Within HSE06@PBE, Hf1 Na1 Nb1 O6 Sr1 in F-43m, no. 216 is found to have a calculated smallest direct gap of 4.416 eV.
Within optB86b-vdW, Al1 Ga4 In1 O12 Sc2 in C2, no. 5 (+2% [100] uniaxial strain) is found to have a mean electron effective mass of 0.34 electron masses.
Within DFT (PBEsol), Cs3 Nb1 O4 in Imm2, no. 44 (biaxially strained by +0.75% in the (001) plane) (remark: doubtful) is found to have a hole mass (harmonic mean over directions) of 6.067 m_e.
Within HSE06 hybrid DFT, Ba2TlNbO6 in R-3 is found to have a calculated smallest direct gap of 3.961 eV and an energy relative to the I4/m structure of 0.11 meV/atom.
Within PET-MAD-S 1.6 (machine-learned potential), As1 Ge2 Mg2 P3 in C2, no. 5 is found to have a bulk modulus of 63 GPa.
Within PET-OMat-S (machine-learned potential), Ge4 S3 Se1 in Pm, no. 6 (ordered Pm structure with 33% unlike-atom pairs) (remark: doubtful: it includes the strain energy of another functional's geometry) is found to have an energy relative to the Cm order of 0.441 meV/atom.
Within PBEsol+DMFT, Sr2RuFeO6 in C2/m (+1% uniaxial strain along [100]) is found to have a largest lasting moment of a d shell in the paramagnet of 4.603 μB and a largest instantaneous moment of a d shell of 4.642 μB.
Ag2 B1 Ga1 Se4 in Ama2, no. 40 was studied in DFT (PBEsol), where its formation energy equals -0.17 eV per atom.
Within DFT-LDA, Ge1 S2 in I-42d, no. 122 (biaxially strained by +1% in the (100) plane) is found to have an energy relative to the unstrained cell of 1.009 meV/atom and a mean in-plane stress, positive in tension of 0.731 GPa.
MnCo3 in P63/mmc (+1% biaxial strain in the (0001) plane) was studied in PBEsol+DMFT, where its largest lasting moment of a d shell in the paramagnet equals 1.289 μB, its largest instantaneous moment of a d shell equals 2.409 μB and its mass enhancement of the quasiparticles equals 1.992.
Within OFR2, Se8 Sn1 V2 Zr1 in P2/m, no. 10 (under an applied pressure of 1 GPa) is found to have a density of states within about 0.4 eV of the Fermi level of 0.521 states/eV per atom, a spin polarisation near the Fermi level of 62.62 % and a largest spin moment on one atom of 1.342 μB.
Within HSE06 hybrid DFT, B6P5Sb in Cm is found to have a calculated smallest direct gap of 1.370 eV.
Within DFT (PBEsol), Ag7Ga in Pmmm (remark: without LO-TO splitting) is found to have a highest zone-center phonon frequency of 185 cm⁻¹.
Er2 In2 La2 O1 in I4/mmm, no. 139 was studied in DFT (PBEsol), where its calculated band gap equals 0.00 eV.
Within r2SCAN meta-GGA, Sn2Ge2SSe3 in I4/mmm (at 2 GPa) is found to have a change in volume of -3.108 %.
Within r2SCAN meta-GGA, B1 N4 Sc2 Y1 in Pmmm, no. 47 is found to have a hole mass (harmonic mean over directions) of 0.525 m_e.
Within HSE06 hybrid DFT, Ag7 Ga2 in P-3m1, no. 164 is found to have a calculated band gap of 0.00 eV.
C8H16N2O8S2 in P-1, no. 2 (-0.5% [001] uniaxial strain) was studied in HISS, where its calculated smallest direct gap equals 5.451 eV.
C2 Cu1 N2 Se2 in C2/m, no. 12 (under an applied pressure of 0.5 GPa) was studied in HSE03 (remark: doubtful), where its largest spin moment on one atom equals 0.374 μB.
Within DFT (PBEsol), F1 Ge1 K1 O3 Sr1 in P-6m2, no. 187 is found to have a calculated smallest direct gap of 2.761 eV.
Hf1 S1 Se3 Sn1 in Pm, no. 6 (in the SnTiSSe3 lattice) was studied in rVV10, where its density of states within about 0.2 eV of the Fermi level equals 0.227 states/eV per atom, its shear modulus (Hill average) equals 18.74 GPa, its Young's modulus (Hill average) equals 49.40 GPa and its Poisson's ratio (Hill average) equals 0.318.
Hg2 Mg1 S3 in Imm2, no. 44 was studied in r2SCAN meta-GGA, where its calculated band gap equals 0.94 eV.
Within DFT (PBEsol), MnCo2InN in P4/mmm is found to have a lattice constant a of 3.826 Å and a density of 9.162 g/cm³.
Sb4 Ti1 in Ibam, no. 72 was studied in HSE06+D3(BJ), where its formation energy equals -0.15 eV per atom.